DFT results

| Crystal | Space group | Method | Remark | Energy of formation [eV/atom] |
|---|---|---|---|---|
| rhombohedral TlIn$_4$I$_5$ | R$\bar{3}$m, no. 166 | LAK | doubtful: it includes the strain energy of another functional's geometry | -0.8 |